formula; system; method; remark; result
amorphous Al2O3 with 7.2 OH per nm²; inhibitor layer of aniline (bound by aniline + OH* → C6H6N* + H2O), 1.11 nm² cell; rev-vdW-DF2//r²SCAN+rVV10; "r2SCAN+rVV10 missed its lab check on layers' densities and losses; one patch of a glass that a learned potential made; the slab has a lower form"; "reaction energy per additional molecule on increasing the coverage from 0 to 0.9 nm⁻² 0.19 eV; reaction energy per additional molecule on increasing the coverage from 0.9 to 1.8 nm⁻² 0.26 eV; reaction energy per additional molecule on increasing the coverage from 1.8 to 2.7 nm⁻² 0.16 eV; reaction energy per additional molecule on increasing the coverage from 2.7 to 3.6 nm⁻² 0.50 eV"
amorphous HfO2 with 6.7 OH per nm²; inhibitor layer of benzenethiol (bound by PhSH + OH* → C6H5S* + H2O), 1.19 nm² cell; r²SCAN+rVV10; "this method missed its lab check on layers' densities and losses; one patch of a glass that a learned potential made; the full layer is unfavourable at 200 °C and 100 Pa"; "reaction energy per additional molecule on increasing the coverage from 3.3 to 4.2 nm⁻² 0.41 eV; reaction energy per additional molecule on increasing the coverage from 4.2 to 5 nm⁻² 1.46 eV"
amorphous SiO2 with 4.1×10¹⁴ OH/cm²; inhibitor layer of trimethoxy(phenyl)silane (bound by SiPh(OMe)3 + H* → SiC8H11O2* + CH4O), 1.45 nm² of surface per supercell; ωB97M-V//r²SCAN+rVV10; "r2SCAN+rVV10 missed its lab check on layers' densities and losses; one patch of a glass that a learned potential made; the slab has a lower form; this layer may not form"; "reaction energy per additional molecule on increasing the coverage from 0 to 0.7 nm⁻² -1.00 eV; reaction energy per additional molecule on increasing the coverage from 0.7 to 1.4 nm⁻² -0.80 eV; reaction energy per additional molecule on increasing the coverage from 1.4 to 2.1 nm⁻² -0.86 eV; reaction energy per additional molecule on increasing the coverage from 2.1 to 2.8 nm⁻² -0.34 eV"
clean Cu(111); inhibitor layer of HCOOH (bound by HCOOH → CHO2* + ½ H2), 1.48 nm² of surface per supercell; RPBE//r²SCAN+rVV10; r2SCAN+rVV10 missed its lab check on layers' densities and losses; "reaction energy per additional molecule on increasing the coverage from 0 to 0.7 nm⁻² 0.13 eV; reaction energy per additional molecule on increasing the coverage from 0.7 to 1.3 nm⁻² 0.18 eV; reaction energy per additional molecule on increasing the coverage from 1.3 to 2 nm⁻² 0.22 eV; reaction energy per additional molecule on increasing the coverage from 2 to 2.7 nm⁻² 0.23 eV; reaction energy per additional molecule on increasing the coverage from 2.7 to 4 nm⁻² 0.27 eV; reaction energy per additional molecule on increasing the coverage from 4 to 4.7 nm⁻² 0.07 eV"
clean W(110); ordered monolayer of the amine C10H6F17N (R-NH2 → RNH2*, R = 1H,1H,2H,2H-perfluorodecyl); rev-vdW-DF2; "not checked against measurements; a small difference, which magnifies errors"; "ΔE per added molecule (2.36 → 2.83 molecules/nm², ΔE < 0 favorable) -2.3 eV; ΔE per added molecule (2.83 → 3.54 molecules/nm², ΔE < 0 favorable) -1.4 eV"